DFT results

## Rh$_{2}$SnBi in P$\bar{6}$m2, No. 187
DFT-r2SCAN results
bulk modulus: 138 GPa

## Ta5Mo4 in I4/mmm
DFT-r2SCAN results
bulk modulus: 233 GPa

## Ca2Ni2Ga in C2/c
DFT-r2SCAN results
bulk modulus: 66 GPa

## ZrTiIn$_{2}$ in P4/mmm, No. 123
DFT-r2SCAN results
bulk modulus: 96 GPa

## NbNi$_{4}$B$_{2}$ in Cmmm, No. 65
DFT-r2SCAN results
bulk modulus: 260 GPa

## Nb$_{6}$PtGa in Pm$\bar{3}$, No. 200
DFT-r2SCAN results
bulk modulus: 195 GPa

## La$_{2}$CoNi in Amm2, No. 38
DFT-r2SCAN results
bulk modulus: 41 GPa

## Ta3GaC2 in P63/mmc
DFT-r2SCAN results
bulk modulus: 244 GPa